First-principles data

We ran ωB97X-D3(BJ) on an intermediate complex in the ligand exchange Sn(C₂H₅)Cl + Zn(C₂H₅)₂ → Sn(C₂H₅)₂ + Zn(C₂H₅)Cl in the gas phase (on the singlet surface but off the reaction path, with the old bonds as well as the new) and found that its Sn-Cl distance (bond that the reaction breaks) is 2.61 Å, its Sn-Cl Mayer bond order (bond that the reaction breaks) is 0.45, its Zn-C distance (bond that the reaction breaks) is 2.45 Å, its Zn-C Mayer bond order (bond that the reaction breaks) is 0.22, its Sn-C distance (bond that the reaction forms) is 2.27 Å and its Sn-C Mayer bond order (bond that the reaction forms) is 0.79.

We ran ωB97X-D3(BJ) on the reaction SnCl₂(g) + SiH₂Cl₂(g) → Sn(SiHCl₂)Cl(g) + HCl(g) and found that its Sn-Cl distance (reacting bond in the first reactant) is 2.35 Å, its Sn-Cl Mayer bond order (reacting bond in the first reactant) is 1.01, its Hirshfeld charge on the Sn in the first reactant is 0.49 e, its H-Si distance (reacting bond in the second reactant) is 1.47 Å and its H-Si Mayer bond order (reacting bond in the second reactant) is 0.94.